Computed values

* hafnium oxide in Pca21, N_O center, charge +2, spin 1/2, on the O site with 3 Hf at a mean 2.10 Å, about C1 symmetry, nucleus: O with 3 Hf at 2.05 to 2.14 Å, 2.54 Å from the atom with the most spin: HSE06 (remark: the electron may be partly the host's own) spin-up minus spin-down p occupation in the atom's PAW sphere 0.029 electrons
* low quartz (silica), V_O–As_Si center, charge 0, spin 1/2, about C1 symmetry, nucleus: O with 2 Si at 1.62 Å, 1.62 Å from the atom with the most spin, the lower in isotropic coupling's size of 2 such: HSE06 spin-up minus spin-down p occupation in the atom's PAW sphere 0.039 electrons